Computed values

compound  case  functional  remark  result
Si(100)-(2×1) with the dangling bond of each dimer atom saturated by H  band of the antisymmetric C-H stretch of CH3 bonded to N (the lower in wavenumber of 2 such; 5 modes per cell) at the reacting site after the step Si-H* + HfCp(NMe2)3 → Si-Hf(C5H5)(NMe2)2* + HNMe2, supercell cross-section 1.2 nm²  r2SCAN+rVV10  the product may have lower forms  lowest harmonic frequency in the band 2977 cm^-1; position of the band's highest-lying mode in the harmonic approximation 3007 cm^-1
H2 on CO/Mo(110) at a precoverage of 12.5 CO/nm²  cell cross-section 1.12 nm^2  rev-vdW-DF2  this method missed its lab check on clean surfaces  ΔE_ads (negative for stable adsorption) -0.04 eV
amorphous In-Zn mixed oxide with a molar In-to-Zn ratio of 1:5  In atom (neighbours O at 2.05, 2.06, 2.10, 2.22 and 2.42 Å; nearest metal Zn at 2.92 Å; 4.22 Å from the defect) at interstitial H (charge 0; as H on metal; nearest metals Zn at 1.7 Å, Zn at 1.7 Å, Zn at 2.4 Å, Zn at 2.5 Å and Zn at 2.9 Å)  LAK on r2SCAN geometries  a learned potential made the glass; the structure isn't a minimum in HSE06; this form is never the stable one in HSE06  local s spin magnetization inside the PAW sphere -0.001 electrons; p-projected spin density integrated over the atomic PAW sphere 0.000 electrons; d component of the site-projected spin magnetisation (PAW sphere) 0.001 electrons
freestanding HfO2 membrane with (001) faces and 12 cation layers, derived from the polar oIII polymorph (Pca2_1)  spontaneous polarization along c, positive termination gains 1 F⁻ and negative termination has 1 O swapped for F, both per 26 Å²  r2SCAN+rVV10  not checked against measurements  out-of-plane distance between metal-ion layers 7 and 8, numbered from the positively poled face 2.516 angstrom; out-of-plane distance between metal-ion layers 8 and 9, numbered from the positively poled face 2.517 angstrom; out-of-plane distance between metal-ion layers 9 and 10, numbered from the positively poled face 2.514 angstrom; out-of-plane distance between metal-ion layers 10 and 11, numbered from the positively poled face 2.531 angstrom; out-of-plane distance between metal-ion layers 11 and 12, numbered from the positively poled face 2.494 angstrom